| Compound | Symmetry | System | measured | Method | Remark | Bulk modulus [GPa] |
|---|---|---|---|---|---|---|
| InGa2N3 | P3m1 | - | - | DFT (r2SCAN) | - | 169 |
| Cs2Se3 | #36 | in the unit cell of Cs2Te3 | - | DFT-PBEsol | - | 3 |
| antiperovskite Sc3SnC | - | - | - | DFT (r2SCAN) | - | 109 |
| BaSrHfSnO6 | #129 | - | - | SevenNet-0 (machine-learned potential) | - | 151 |
| Mg2CdBiCl3 | P4/mmm | - | - | DFT-PBE | - | 40 |
| KLiNb2Se4 | P-3m1 | - | - | SevenNet-0 (machine-learned potential) | - | 64 |
| Ni3Zn | #221 | in the unit cell of Ni3Si | - | DFT (LDA) | - | 282 |
| CsW2S6 | #227 | - | - | PET-OMAD-S (machine-learned potential) | - | 59 |
| half-Heusler ZrNiGe | #216 | - | - | DFT-PBEsol | - | 152 |
| rutile SnO2 | P42/mnm | - | bulk modulus = 212.3 GPa (cassiterite (rutile structure), 298 K, adiabatic) | DFT-PBEsol | - | 194 |
| Al8N5P3 | #156 | - | - | PET-OMat-S (machine-learned potential) | - | 123 |
| Sc3PbC | #221 | - | - | DFT-PBE | - | 97 |
| Mg2Cd6S3Se5 | #8 | - | - | MACE-MPA-0 (machine-learned potential) | - | 43 |
| simple cubic Ge | - | - | Ge (Fd-3m): bulk modulus = 77 GPa (298 K) | DFT-PBE | - | 65 |
| SrCaMg4Sb4 | #10 | - | - | PET-OMat-S (machine-learned potential) | - | 38 |
| CuCo2O2S2 | #74 | - | - | SevenNet-0 (machine-learned potential) | doubtful: it relaxed to a cell whose proportions differ from the given one's by over 8% | 131 |
| BaSrOSe | P4/mmm | - | - | MACE-MPA-0+D3(BJ) (machine-learned potential) | - | 48 |
| WO3 | #129 | - | WO3 (P21/c): bulk modulus = 27 GPa | DFT-PBE | - | 156 |
| WRh | #123 | - | - | DFT-PBE | - | 295 |
| gamma-VH2 | - | - | - | DFT-PBE | - | 176 |
| ZnO | - | - | bulk modulus = 142.6 GPa (wurtzite) | PBE+D3(BJ) | doubtful | 137 |
| Ca6ZnCoTi2O12 | #155 | - | - | rigid-ion Morse (force field) | - | 115 |
| Al2SeS | #187 | - | - | PET-OMat-S+D3(BJ) (machine-learned potential) | - | 32 |
| HfZrTa2O8 | C222 | - | - | CHGNet 0.3.0 (machine-learned potential) | - | 124 |